Calculated properties

Task: estimate the r²SCAN result for a neutral vacancy on the Nb sublattice (V_Nb) (site 1 of 2) in C2 Nb1 Ta1 (space group P-1) (32-atom cell).
Answer: mean outward NN displacement Δr around the defect 0.039 Å and maximum host-atom displacement 0.099 Å

Task: estimate the r²SCAN result for a neutral vacancy on the Ga sublattice (V_Ga) (site 2 of 2) in Ba5 Ga2 Sb1 (space group Fmmm) (32-atom cell).
Answer: mean outward NN displacement Δr around the defect 0.265 Å and maximum host-atom displacement 0.320 Å

Q: What does r²SCAN give for a neutral vacancy on the In sublattice (V_In) in As3 Ga2 In2 P1 (space group Fmm2) (32-atom cell)?
A: The mean outward NN displacement Δr around the defect is -0.238 Å and the maximum host-atom displacement is 0.327 Å.

Task: estimate the r²SCAN result for a neutral vacancy on the Nb sublattice (V_Nb) in Ge1 Nb1 Pd1 (space group P-62m) (27-atom cell).
Answer: mean outward NN displacement Δr around the defect -0.025 Å and maximum host-atom displacement 0.131 Å

Q: What does r²SCAN give for a neutral C-on-N antisite defect (C_N) (site 2 of 2) in C3 Ge2 N3 Zr8 (space group P-3m1) (48-atom cell)?
A: The mean outward NN displacement Δr around the defect is 0.002 Å and the maximum host-atom displacement is 0.043 Å.

Task: estimate the r²SCAN result for a neutral Pt vacancy (site 2 of 4) in CaLa3Pt8 (space group R3m) (48-atom cell).
Answer: mean outward NN displacement Δr around the defect -0.039 Å and maximum host-atom displacement 0.050 Å

Q: What does r²SCAN give for a neutral vacancy on the Sn sublattice (V_Sn) in Nb1 Sn1 Y1 (space group P4/nmm) (24-atom cell)?
A: The mean outward NN displacement Δr around the defect is -0.058 Å and the maximum host-atom displacement is 0.109 Å.

Task: estimate the r²SCAN result for a neutral vacancy on the Zn sublattice (V_Zn) in Cs1 Cu1 Se2 Zn1 (space group Cmme) (30-atom cell).
Answer: mean outward NN displacement Δr around the defect 0.145 Å and maximum host-atom displacement 1.075 Å

Task: estimate the r²SCAN result for a neutral Zn-on-Ca antisite defect (Zn_Ca) (12-fold site) in Ag5 Ca2 Zn2 (space group P4/mmm) (36-atom cell).
Answer: mean outward NN displacement Δr around the defect -0.131 Å and maximum host-atom displacement 0.134 Å

Task: estimate the r²SCAN result for a neutral vacancy on the In sublattice (V_In) in Co1 In1 Sb1 (space group F-43m) (24-atom cell).
Answer: mean outward NN displacement Δr around the defect 0.070 Å and maximum host-atom displacement 0.092 Å

Q: What does r²SCAN give for a neutral V-on-Si antisite (next to 5 Si, 2 Ti and 3 V) in Ti2VSi6 (space group C222) (36-atom cell)?
A: The mean outward NN displacement Δr around the defect is 0.006 Å and the maximum host-atom displacement is 0.061 Å.

Q: What does r²SCAN give for a neutral Ti-on-Al antisite defect (Ti_Al) in Al1 Ti2 (space group P63/mmc) (36-atom cell)?
A: The mean outward NN displacement Δr around the defect is 0.018 Å and the maximum host-atom displacement is 0.042 Å.

Q: What does r²SCAN give for a neutral vacancy on the P sublattice (V_P) (site 3 of 4) in Al1 B2 Ga1 P4 (space group Cm) (32-atom cell)?
A: The mean outward NN displacement Δr around the defect is 0.214 Å and the maximum host-atom displacement is 1.735 Å.

Q: What does r²SCAN give for a neutral vacancy on the Ba sublattice (V_Ba) (next to 7 Ag) in Ag3 Ba4 Cu1 (space group Pmm2) (32-atom cell)?
A: The mean outward NN displacement Δr around the defect is 0.054 Å and the maximum host-atom displacement is 0.214 Å.

Task: estimate the r²SCAN result for a neutral Ge-on-Si antisite defect (Ge_Si) in Ge3 Si1 Ti2 (space group C222) (36-atom cell).
Answer: mean outward NN displacement Δr around the defect 0.027 Å and maximum host-atom displacement 0.045 Å

Q: What does r²SCAN give for a neutral Ga-on-Rh antisite defect (Ga_Rh) (5-fold site) in Cu1 Ga4 Rh3 Sr2 (space group P-4m2) (30-atom cell)?
A: The mean outward NN displacement Δr around the defect is 0.082 Å and the maximum host-atom displacement is 0.229 Å.